TASK on r2SCAN geometries run on R3m-structured InGaZnO4 with 7.7×10²⁰ Pb atoms per cubic centimeter in place of 6.25% of its Zn atoms, layered Ga/Zn ordering, periodically repeated neutral impurities of C_s symmetry, r2SCAN lattice of the pure host crystal, spin-orbit coupling not included (remark: not checked against measurements) finished: theoretical average position of the impurity-derived gap band with respect to the valence band top = 1.30 eV, theoretical onset of the in-gap impurity band (VBM set to zero) = 1.21 eV, theoretical in-gap impurity band top (VBM = 0) = 1.32 eV, filling fraction of the dopant-induced band in the gap = 100 %, Pb contribution to the impurity band in the band gap = 29 %, fraction of the in-gap impurity band localized on the nearest neighbors of Pb = 54 %
TASK on r2SCAN geometries run on GaAs:Sn (F-43m, N_Sn = 3.4×10²⁰ cm⁻³, 1.56% of As sites), periodic charge-neutral doping, pristine r2SCAN lattice constants, SOC not included (remark: not checked against measurements; its carriers are neither clearly free nor bound; the valence band edge is ill-defined) finished: theoretical average position of the impurity-derived gap band with respect to the valence band top = 0.07 eV, theoretical onset of the in-gap impurity band (VBM set to zero) = 0.01 eV, theoretical in-gap impurity band top (VBM = 0) = 0.19 eV, filling fraction of the dopant-induced band in the gap = 72 %, Sn contribution to the impurity band in the band gap = 15 %, fraction of the in-gap impurity band localized on the nearest neighbors of Sn = 13 %
LAK on r2SCAN geometries run on InGaZnO4 (R3m) with As on 11.1% of the In sites (1.4×10²¹ cm⁻³), crystal with Ga and Zn in separate layers, periodic array of neutral dopants, at the undoped r2SCAN lattice, site symmetry m, no spin-orbit coupling (remark: not checked against measurements; another form is close in energy, and other methods may prefer it) finished: theoretical average position of the impurity-derived gap band with respect to the valence band top = 0.88 eV, theoretical onset of the in-gap impurity band (VBM set to zero) = 0.64 eV, theoretical in-gap impurity band top (VBM = 0) = 0.93 eV, filling fraction of the dopant-induced band in the gap = 100 %, As contribution to the impurity band in the band gap = 24 %, fraction of the in-gap impurity band localized on the nearest neighbors of As = 60 %
TASK on r2SCAN geometries run on GaSb:C (F-43m, N_C = 2.7×10²⁰ cm⁻³, 1.56% of Ga sites), periodically repeated neutral impurity, at the pure host's r2SCAN+rVV10 lattice constants, SOC not included (remark: not checked against measurements) finished: theoretical average position of the impurity-derived gap band with respect to the valence band top = 0.60 eV, theoretical onset of the in-gap impurity band (VBM set to zero) = 0.07 eV, theoretical in-gap impurity band top (VBM = 0) = 0.73 eV, filling fraction of the dopant-induced band in the gap = 50 %, C contribution to the impurity band in the band gap = 13 %, fraction of the in-gap impurity band localized on the nearest neighbors of C = 38 %